DFT results

| compound | space group | theory | VB1–VB2 splitting [eV] |
|---|---|---|---|
| C4H10N14O3 | P-1 | r2SCAN+rVV10 | 0.00 |
| NaTeO2Br | P2_1/m | r2SCAN meta-GGA | 0.18 |
| Ac4N2Te2S | C2/m | r2SCAN+rVV10 | 0.39 |
| Zr6FeCl14 | Cmce | r2SCAN+rVV10 | 0.00 |
| KSbH2Br8 | P-1 | r2SCAN+rVV10 | 0.02 |
| C27H27NO4 | P1 | r2SCAN+rVV10 | 0.08 |
| Li4K2SbP | Pmm2 | r2SCAN meta-GGA | 0.64 |
| ScYF6 | Fm-3m | r2SCAN meta-GGA | 0.00 |
| In3K2CsF12 | R-3m | r2SCAN meta-GGA | 0.00 |
| Na2CsPSe4 | I-42m | r2SCAN+rVV10 | 0.02 |
| Sc2ZnF8 | C2/m | r2SCAN meta-GGA | 0.37 |
| Na2Tl3I3Br2 | I4/mmm | r2SCAN+rVV10 | 0.21 |
| C14H13BrN2O2S | P-1 | r2SCAN+rVV10 | 0.21 |
| ZrS2 | P6_3/mmc | r2SCAN+rVV10 | 0.36 |
| WMgO4 | C2/c | r2SCAN meta-GGA | 0.03 |
| ZrAgNaSe3 | P2_1/m | r2SCAN meta-GGA | 0.38 |